reaction SiH3N(CH3)2* → SiH2N(CH3)2* + H* on Si-terminated tetragonal MoSi2(112) precovered with 2.4 (CH3)3CN per nm², supercell area of 1.65 nm² by rev-vdW-DF2 → Si-H bond length in the transition state (breaking bond) 1.83 Å, ν‡ (magnitude of the imaginary frequency, fixed slab) 318 cm⁻¹, net Bader charge on the adsorbate in the activated complex -0.30 e, ZPE difference between transition state and initial state -0.05 eV
SiHN(CH3)2(ads) → SiN(CH3)2(ads) + H(ads) on NiSi(010) (Ni/Si termination, b < a < c) by rev-vdW-DF2 → Si-H bond length in the transition state (breaking bond) 2.48 Å, ν‡ (magnitude of the imaginary frequency, fixed slab) 349 cm⁻¹, net Bader charge on the adsorbate in the activated complex 0.21 e, ZPE difference between transition state and initial state -0.09 eV